Calculated properties

Within evGW0@r²SCAN, orthorhombic silicon disulfide in C222_1 is found to have a computed energy band gap of 4.5 eV. Within HSE06, rhombohedral AlInN2 in R3m (ε_biax = -1.6% in the (10-10) plane) is found to have a computed energy band gap of 2.0 eV. Measurements on Al0.5In0.5N (alloy, wurtzite, P63mc) find an optical gap of 2.56 eV (film, sputtered on sapphire, degenerate n-type 10^20-10^21 cm-3, Burstein-Moss shifted). Within PBEsol+U, Cs2Cu2Cl2IBr in Amm2 (+1.5% uniaxial strain along [001]) is found to have a computed energy band gap of 2.4 eV. Within RS-DDH, trigonal Cd3HgS4 in P3m1 is found to have a computed energy band gap of 1.7 eV. wurtzite gallium arsenide in P6_3mc was studied in r²SCAN+D3(BJ)-ATM, where its computed energy band gap equals 1.1 eV. In the lab, GaAs (zincblende, F-43m) shows a band gap of 1.42 eV (298 K). Within PBEsol+DMFT, LaNiO2 in P4/mmm (-2.4% biaxial strain in the (001) plane) is found to have a computed energy band gap of 0.0 eV. Within GW (G₀W₀@r²SCAN), SrSnN2O8 in C2/m is found to have a computed energy band gap of 5.4 eV. Within PBEsol+D3, cubic AsNaSr in F-43m is found to have a computed energy band gap of 1.3 eV. Within HSE06, orthorhombic MnNb5 in Cmmm is found to have a computed energy band gap of 0.0 eV. Within r2SCAN, tetragonal F5GaK2 in P4/mmm (at the lattice parameters of K2AlF5) is found to have a computed energy band gap of 7.0 eV. Within LDA, tetragonal BaF5Y in P4/mmm (ε_biax = -2.25% in the (001) plane) is found to have a computed energy band gap of 6.5 eV. Within HSE06, Ru2PtAl3 in Cmmm (at 3 GPa) is found to have a computed energy band gap of 0.0 eV.